{"compound": "unsupported w-ZnO(0001) film (P6_3mc, 7 cation layers)", "system": "2×2 cell, with 2 × (OH⁻ added on the positive face and H⁺ added on the negative face) per 36 Å² cell", "method": "r2SCAN+rVV10", "remark": "not checked against measurements", "mean d(M–O_3c) at the P⁻ surface [Å]": 1.89, "average partial charge (Bader) of O with cation coordination number 3 at the negative polar surface [e]": -1.25, "average cation–OH bond length for 3-fold coordinated OH on the negative polar surface [Å]": 2.05, "mean Bader charge on OH bonded to 3 cations at the negative polar face [e]": -0.65}